{"formula": "Na2Si4O9", "sg": "C2/m", "xc": "hybrid DFT (HSE06)", "calculated energy gap [eV]": 6.34}
{"formula": "TaSi₂N₄", "sg": "P6₃/mmc", "case": "(0001) surface plane", "xc": "DFT (r2SCAN)", "surface formation energy [J m-2]": 0.06}
{"formula": "Mn2RuAg", "sg": "P4/mmm", "xc": "DFT (r2SCAN)", "maximum local magnetic moment [μ_B]": 3.82, "Js [T]": 0.00, "magnitude of the spin polarization at the Fermi level [%]": 0.00, "E(lowest non-FM order) − E(FM) [meV per magnetic atom]": -164}
{"formula": "Pd2Cu", "sg": "Immm", "case": "(101) surface", "xc": "DFT (r2SCAN)", "E_vac − EF [eV]": 5.13}